Calculations on SiO2 (space group P6322) (-2.4% uniaxial strain along [11-20], other dimensions held) with r2SCAN meta-GGA (remark: doubtful: the cells may differ in a second way, such as a distortion that only some of them made, so their differences needn't come from the stated change) yield a reciprocal of the direction-averaged inverse hole effective mass of 1.992 m_0, a total energy per atom referenced to zero strain of 1.031 meV atom⁻¹ and a stress along the uniaxial loading direction (positive for tension) of -0.852 GPa.
With r²SCAN+D3(BJ), we obtain for Mo1 Se4 W1 (space group No. 187) (ordered P-6m2 structure with 50% unlike-atom pairs) an energy difference ΔE with respect to the P-6m2 arrangement having 0% dissimilar-atom pairs of -1.294 meV atom⁻¹.
Calculations on Cu3 Ru1 Ti2 (space group No. 65) with HSE06 hybrid DFT yield a ΔH_f of -0.1 eV/atom.
Calculations on CrPt2 (space group Cm) (on the lattice of CrIr2) with PBEsol+DMFT yield a largest long-lived d-shell local moment in the paramagnetic state of 1.250 Bohr magnetons, a highest instantaneous on-site magnetic moment of the d electrons of 2.435 Bohr magnetons and a QP mass enhancement of 1.701.
With LAK, we obtain for Cd3 Pb1 S2 Se2 (space group No. 160) (remark: doubtful: it includes the strain energy of another functional's geometry) a ΔH_f of -0.8 eV/atom.
With MS0, we obtain for BeCu2GeSe4 (space group I-42m) (remark: doubtful: the gap is so narrow that the bands may be crossed or inverted) a computed VBM–CBM gap of 0.1 eV.
Calculations on Fe1 Hf2 Ir3 (space group No. 65) (uniaxial [001] strain of +0.75%) with SevenNet-l3i5 (machine-learned potential) yield a total energy per atom referenced to zero strain of 0.411 meV atom⁻¹ and a stress along the uniaxial loading direction (positive for tension) of 1.101 GPa.
With r2SCAN meta-GGA, we obtain for Cu2 Mo5 Ru1 (space group No. 187) a computed VBM–CBM gap of 0.0 eV.
With LAK, we obtain for Nb9 Ta1 (space group No. 123) (remark: doubtful: the k-mesh, or the interpolation on it, may be too coarse) an average DOS within approximately ±0.2 eV of the Fermi level of 1.466 states/eV per atom.
With WC, we obtain for Cl1 Hg1 I3 In2 Pb1 (space group No. 2) (ordered P1 structure with 47% unlike-atom pairs) (remark: doubtful: it includes the strain energy of another functional's geometry) an energy difference ΔE with respect to the Cm arrangement having 42% dissimilar-atom pairs of 15.21 meV atom⁻¹.
Calculations on B2 O5 Sr2 (space group No. 71) with mBEEF yield a ΔH_f of -3.0 eV/atom.
With DFT (PBEsol), we obtain for Al6 Ti1 W1 (space group No. 12) an average DOS within approximately ±0.2 eV of the Fermi level of 0.236 states/eV per atom.